Simulation summary

Mo substituting for Ta in TaNbO5 (space group Pm) (1 in 4) was studied in PET-OMAD-S (machine-learned potential), where its substitution energy equals 3.4 eV.
HfPtS2Te2 (space group Pm) was studied in rev-vdW-DF2, where its lattice constant a equals 6.188 Å, its lattice constant b equals 3.761 Å and its lattice constant c equals 6.190 Å.